Computed values

DFT (PBE) gives rhombohedral Ge2Si3C3Sn2 (space group R3m) a lattice constant a of 3.627 Å, a lattice constant c of 45.20 Å, a density of 4.865 g/cm³, a mean distance to the nearest neighbour of 2.107 Å, a shortest distance from Ge to its first shell of neighbours of 2.318 Å and a longest distance from Ge to its first shell of neighbours of 2.396 Å. DFT (PBEsol) predicts that a sheet of WSSe (remark: doubtful) has an ionization energy of 5.81 eV.